Calculated properties

Formula	Case	Functional	Remark	Lower limit of log10 of the uptake rate on TiN(100) over that on SiO$_2$ at 150 °C	Lower limit of log10 of the uptake rate on TiN(100) over that on SiO$_2$ at 250 °C	Lower limit of log10 of the uptake rate on TiN(100) over that on SiO$_2$ at 350 °C	Upper bound on log10(r_TiN(100)/r_SiO$_2$) at 150 °C	Upper bound on log10(r_TiN(100)/r_SiO$_2$) at 250 °C	Upper bound on log10(r_TiN(100)/r_SiO$_2$) at 350 °C
bare TiN(100) versus amorphous SiO$_2$ with 4.1 OH per nm²	initial uptake of (cyclopentadienyl)indium with no inhibitor, precursor at 10 Pa	transition-state theory on r2SCAN+rVV10 (no better than guessing on published processes)	this method missed its lab check on sticking probabilities; first steps on ideal surfaces, not a film's selectivity; one patch of a glass that a learned potential made; the limits are for a further step that takes 1 s or no time; the reference surface relaxed to a lower form; the slab has a lower form; this approach missed its lab check on selectivity; uptake on TiN(100) may be too low	0.8	-1.9	-3.7	2.5	2.1	1.7